Co incorporated on the Cu sublattice (Co_Cu) in MgPtCuIn (F-43m, no. 216) (substituted fraction x = 1/8) was studied in hybrid DFT (HSE06), where its density of states within about 0.4 eV of the Fermi energy equals 0.272 states/eV per atom, its spin polarization ratio near the Fermi energy equals -1.64 %, its total magnetic moment per cell equals 1.841 Bohr magnetons and its maximum spin magnetic moment on a single atom equals 1.927 Bohr magnetons.
Within optB88-vdW, Sr incorporated on the Lu sublattice (Sr_Lu) in Lu3TlC (Pm-3m, no. 221) (substituted fraction x = 1/24) (remark: doubtful: it includes the strain energy of another functional's geometry) is found to have a substitution energy of 1.52 eV.